DFT results

DFT (PBEsol) gives Mg2Ag6In (P42/mnm, tetragonal) a cell volume per atom of 18 Å³/atom.
HSE06 hybrid DFT gives SrTa4O11 (P6322, hexagonal) a calculated band-gap energy of 5.1 eV.
r2SCAN meta-GGA gives the (100) surface of BeZnGe2As4 (I-4) a surface energy γ of 1.1 J m-2.
r2SCAN+rVV10 predicts that ordered CaTe0.5S0.5 (R3m, rhombohedral) has a modulus of rigidity of 3 GPa and a modulus of elasticity in tension of 10 GPa.
r2SCAN+D4 predicts that Sc2SiCl2 (R-3m) has a density of 2.83 g/cm^3, an E_compound − E_competing phases of 33 meV atom⁻¹ and a total DOS at the Fermi energy of 0.25 per eV per atom.
r2SCAN meta-GGA predicts that La4O4TeS2(101) surface (Amm2, orthorhombic) (remark: may be polar) has a surface energy γ of 0.7 J m-2.
r2SCAN meta-GGA gives ordered MgSn0.5Si0.5P2 (I-4, tetragonal) a lattice thermal conductivity κa at room temperature from r2SCAN BTE calculations of 17.04 W m⁻¹ K⁻¹, a lattice thermal cond. κ_latt ∥ b (T = 300 K, r2SCAN, Boltzmann eq.) of 17.04 W m⁻¹ K⁻¹, a c-axis κ_lat at room temperature from first-principles Boltzmann transport (r²SCAN) of 16.68 W m⁻¹ K⁻¹, a thermal-conductivity-weighted median phonon mean free path at room temperature from r2SCAN BTE calculations of 225.7 nm, an isotopically pure average lattice thermal conductivity at room temperature (r2SCAN, BTE) of 17.75 W m⁻¹ K⁻¹ and a four-phonon scattering fraction for heat-carrying modes at room temperature from the Boltzmann transport equation with r2SCAN of 5.8 %.
r2SCAN meta-GGA predicts that orthorhombic molybdenum nickel boride has a bulk modulus of 315 GPa.
r2SCAN meta-GGA gives the (211) surface of Sc4ZnAl3 (Im-3m) a surface energy γ of 1.6 J m-2.
BSE on r2SCAN predicts that wurtzite-derived orthorhombic zinc tin nitride (Pna21, orthorhombic) (element: N, site: N2) has a Bethe-Salpeter exciton binding energy Eb of the first N 1s absorption peak of -2.1 eV and a N K-edge linear dichroism of 1.83 Mb.
r2SCAN+rVV10 gives the (123) surface of AgCu2SbS4 (I-4) a surface energy γ of 0.5 J m-2.
r2SCAN meta-GGA gives MAX-phase Mo2GaC(10-11) surface a surface energy γ of 1.9 J m-2.